Calculated properties

ωB97M-V/SMD//B3LYP-D4 gives the intermediate in the aqueous cleavage of the Si-O bond of SiF-O at a bridgehead of the cage Si(OSiH2O)3SiH (a cluster model of SiO2) by H3PO4 (3 further explicit waters, etchant at 1 mol/L, associative path; at this point: adduct) a Si-O Wiberg bond order (bond to the leaving group) of 0.65, an intrinsic atomic orbital charge on the central Si of 1.92 e and an intrinsic atomic orbital charge on the leaving O of -1.00 e.